the study of adsorption in BEEF-vdW (on RPBE's structures) run on YThN2(110) surface (space group P4/mmm) finished: spread of the adsorption energy of O over BEEF-vdW's ensemble = 0.46 eV
the study of adsorption in BEEF-vdW (on RPBE's structures) run on ZrTe(21-31) surface (space group P-6m2) finished: spread of the adsorption energy of O over BEEF-vdW's ensemble = 0.41 eV
the study of adsorption in BEEF-vdW (on RPBE's structures) run on MnCo(110) surface (space group Pm-3m) finished: spread of the adsorption energy of O over BEEF-vdW's ensemble = 0.22 eV
the study of adsorption in BEEF-vdW (on RPBE's structures) run on FeCoGa(0001) surface (space group P-3m1) finished: spread of the adsorption energy of O over BEEF-vdW's ensemble = 0.22 eV
the study of adsorption in BEEF-vdW (on RPBE's structures) run on Co2GaPb(110) surface (space group Fm-3m), slab: large finished: spread of the adsorption energy of O over BEEF-vdW's ensemble = 0.28 eV
the study of adsorption in BEEF-vdW (on RPBE's structures) run on Fe2Al3(001) surface (space group I4/mmm) finished: spread of the adsorption energy of O over BEEF-vdW's ensemble = 0.33 eV, spread of the adsorption energy of N over BEEF-vdW's ensemble = 0.28 eV, spread of the adsorption energy of N less that of O over BEEF-vdW's ensemble = 0.28 eV
the study of adsorption in BEEF-vdW (on RPBE's structures) run on Sc5ZrN4(100) surface (space group C2/m) finished: spread of the adsorption energy of O over BEEF-vdW's ensemble = 0.53 eV
the study of adsorption in BEEF-vdW (on RPBE's structures) run on Pt2Ge(001) surface (space group I4/mmm) finished: spread of the adsorption energy of O over BEEF-vdW's ensemble = 0.15 eV, spread of the adsorption energy of CO over BEEF-vdW's ensemble = 0.19 eV, spread of the adsorption energy of O less that of CO over BEEF-vdW's ensemble = 0.29 eV
the study of adsorption in BEEF-vdW (on RPBE's structures) run on YAg2In(110) surface (space group Fm-3m) finished: spread of the adsorption energy of O over BEEF-vdW's ensemble = 0.23 eV
the study of adsorption in BEEF-vdW (on RPBE's structures) run on TaPd12In3 (space group Cmmm), (010) surface, slab: large finished: spread of the adsorption energy of O over BEEF-vdW's ensemble = 0.25 eV
the study of adsorption in BEEF-vdW (on RPBE's structures) run on ScRhSb(100) surface (space group F-43m) finished: spread of the adsorption energy of O over BEEF-vdW's ensemble = 0.19 eV
the study of adsorption in BEEF-vdW (on RPBE's structures) run on L10 MnGa(101) surface (space group P4/mmm) finished: spread of the adsorption energy of O over BEEF-vdW's ensemble = 0.26 eV, spread of the adsorption energy of N over BEEF-vdW's ensemble = 0.29 eV, spread of the adsorption energy of N less that of O over BEEF-vdW's ensemble = 0.21 eV
the study of adsorption in BEEF-vdW (on RPBE's structures) run on Zr3Tc2Ag(001) surface (space group P4/mmm) finished: spread of the adsorption energy of O over BEEF-vdW's ensemble = 0.32 eV
the study of adsorption in BEEF-vdW (on RPBE's structures) run on TaNbN(001) surface (space group P4/nmm), slab: large finished: spread of the adsorption energy of O over BEEF-vdW's ensemble = 0.42 eV
the study of adsorption in BEEF-vdW (on RPBE's structures) run on Rb2Cd5As4(100) surface (space group Cmcm), slab: large finished: spread of the adsorption energy of O over BEEF-vdW's ensemble = 0.43 eV
the study of adsorption in BEEF-vdW (on RPBE's structures) run on γ-ZrH(101) surface (space group P4_2/mmc) finished: spread of the adsorption energy of O over BEEF-vdW's ensemble = 0.30 eV
the study of adsorption in BEEF-vdW (on RPBE's structures) run on Mn3FeSi4(10-11) surface (space group R3) finished: spread of the adsorption energy of O over BEEF-vdW's ensemble = 0.22 eV
the study of adsorption in BEEF-vdW (on RPBE's structures) run on Ta4AlC3 MAX phase(0001) surface, slab: large finished: spread of the adsorption energy of O over BEEF-vdW's ensemble = 0.44 eV
the study of adsorption in BEEF-vdW (on RPBE's structures) run on C54 TiSi2(131) surface (space group Fddd), slab: large finished: spread of the adsorption energy of O over BEEF-vdW's ensemble = 0.26 eV
the study of adsorption in BEEF-vdW (on RPBE's structures) run on HfTa4C5(001) surface (space group I4/m), slab: large finished: spread of the adsorption energy of O over BEEF-vdW's ensemble = 0.44 eV